Computed values

Ba₂CeTcO₆ [Fm-3m] was studied in r²SCAN, where its absolute value of the nuclear quadrupole coupling constant of technetium equals 0.288 MHz, its max. NQR freq. (Tc) equals 0.048 MHz, its electric field gradient (EFG) V_zz at oxygen nuclei equals 2.85 ×10²¹ V/m², its η of the EFG at O equals 0.07, its absolute value of the nuclear quadrupole coupling constant of oxygen equals 1.76 MHz and its max. NQR freq. (O) equals 0.529 MHz.

Within r2SCAN+rVV10, RbMgHgBr₅ [C2/c] is found to have an absolute value of the nuclear quadrupole coupling constant of magnesium of 4.71 MHz and a max. NQR freq. (Mg) of 1.25 MHz.

La₂Ru₂Zn₁₅ [R-3m] was studied in r²SCAN, where its absolute value of the nuclear quadrupole coupling constant of ruthenium equals 48.7 MHz and its max. NQR freq. (Ru) equals 14.6 MHz.

Within r2SCAN+U, KCr(SO4)2 [P-3] is found to have an absolute value of the nuclear quadrupole coupling constant of chromium of 3.41 MHz, a max. NQR freq. (Cr) of 1.70 MHz, an electric field gradient (EFG) V_zz at sulfur nuclei of -3.34 ×10²¹ V/m², a η of the EFG at S of 0.00, an absolute value of the nuclear quadrupole coupling constant of sulfur of 5.61 MHz and a max. NQR freq. (S) of 2.80 MHz.

KMgNiAtO6 [P312] was studied in r2SCAN+U, where its absolute value of the nuclear quadrupole coupling constant of magnesium equals 5.27 MHz, its max. NQR freq. (Mg) equals 1.58 MHz, its electric field gradient (EFG) V_zz at nickel nuclei equals -0.103 ×10²¹ V/m², its η of the EFG at Ni equals 0.17, its absolute value of the nuclear quadrupole coupling constant of nickel equals 0.405 MHz and its max. NQR freq. (Ni) equals 0.204 MHz.

SrZrP₂ [R-3m] was studied in r²SCAN, where its absolute value of the nuclear quadrupole coupling constant of zirconium equals 6.80 MHz, its max. NQR freq. (Zr) equals 2.04 MHz, its electric field gradient (EFG) V_zz at phosphorus nuclei equals -0.58 ×10²¹ V/m² and its η of the EFG at P equals 0.00.

Y₆Ge₂AsS₃ [C2/m] was studied in r²SCAN, where its absolute value of the nuclear quadrupole coupling constant of arsenic equals 15.7 MHz and its max. NQR freq. (As) equals 8.16 MHz.

Within r²SCAN, La₂MgSnN [P4/mmm] is found to have an absolute value of the nuclear quadrupole coupling constant of nitrogen of 2.41 MHz and a max. NQR freq. (N) of 1.81 MHz.

CrSi2-type niobium digermanide was studied in r²SCAN, where its absolute value of the nuclear quadrupole coupling constant of germanium equals 41.8 MHz and its max. NQR freq. (Ge) equals 6.72 MHz.

CaIn₂F₈ [C2/m] was studied in r²SCAN, where its absolute value of the nuclear quadrupole coupling constant of indium equals 88.7 MHz and its max. NQR freq. (In) equals 14.8 MHz.

ZrTi2Pd8 [C2/m] was studied in r²SCAN, where its absolute value of the nuclear quadrupole coupling constant of titanium equals 2.12 MHz and its max. NQR freq. (Ti) equals 0.441 MHz.

Within r²SCAN, TaW2MoB4 [Pmm2] is found to have an absolute value of the nuclear quadrupole coupling constant of molybdenum of 1.36 MHz and a max. NQR freq. (Mo) of 0.392 MHz.